Computed values

ZnBe2N2 [No. 115] by r²SCANh => net magnetic moment 0.00 μB/atom
NaInF4 [No. 14] by HSE06 => net magnetic moment 0.00 μB/atom
CaV2O5 [No. 63] by r²SCAN+U+rVV10 => net magnetic moment 0.00 μB/atom
RbSnBr3 [R3c] by r²SCAN+rVV10 => net magnetic moment 0.00 μB/atom
Mg4CdS5 [I-4m2] by r²SCANh => net magnetic moment 0.00 μB/atom
Lu2SeF4 [No. 127] by r2SCAN => net magnetic moment 0.00 μB/atom
SbOCl2 [No. 2] by r²SCAN+D4 => net magnetic moment 0.00 μB/atom
EuGa2 [No. 74] by PBE => net magnetic moment 2.36 μB/atom
VO(OH) [Pc] by r²SCANh => net magnetic moment 0.00 μB/atom
Rb2K4O3 [No. 164] by r2SCAN => net magnetic moment 0.00 μB/atom
NaLi3Pt2Bi2 [Pmm2] by r2SCAN => net magnetic moment 0.00 μB/atom
CaMg2Pt [No. 63] by r2SCAN => net magnetic moment 0.00 μB/atom
Li5La2Ni2N4 [No. 139] by PBE => net magnetic moment 0.08 μB/atom
KAg4Br5 [No. 82] by r2SCAN => net magnetic moment 0.00 μB/atom
W3OsB2 [Fmm2] by r2SCAN => net magnetic moment 0.00 μB/atom
FeTlAs [Pmm2] by r²SCAN+rVV10 => net magnetic moment 0.00 μB/atom
CdSi4P4Cl2 [P63mc] by r²SCAN+rVV10 => net magnetic moment 0.00 μB/atom
Ba2Bi2O5 [No. 12] by r2SCAN => net magnetic moment 0.00 μB/atom
Ba2Ti2Nb3O9 [P4/mmm] by r2SCAN => net magnetic moment 0.00 μB/atom
UHfN2 [No. 131] by r2SCAN => net magnetic moment 0.45 μB/atom
Be3MoN3 [No. 194] by r2SCAN => net magnetic moment 0.00 μB/atom
La3Pt4Ge4 [No. 115] by r2SCAN => net magnetic moment 0.00 μB/atom
CsMnBi [No. 129] by r2SCAN => net magnetic moment 0.00 μB/atom
Cs2BaCl4 [Pnma] by r²SCAN+rVV10 => net magnetic moment 0.00 μB/atom
Hf2NiGa8 [No. 123] by r2SCAN => net magnetic moment 0.00 μB/atom
PdS2Br6 [No. 2] by r²SCAN+rVV10 => net magnetic moment 0.00 μB/atom
KMn2F6 [No. 227] by PBE => net magnetic moment 1.00 μB/atom
CdFe2OCl6 [R-3] by r²SCAN+U => net magnetic moment 0.00 μB/atom
Mn3NiPt2Sb3 [No. 44] by r2SCAN => net magnetic moment 1.38 μB/atom
La2InSn2 [P4/mbm] by r2SCAN => net magnetic moment 0.00 μB/atom
CdFeI4 [I-4] by r²SCAN+U+rVV10 => net magnetic moment 0.00 μB/atom
Li3Ga [No. 51] by r2SCAN => net magnetic moment 0.00 μB/atom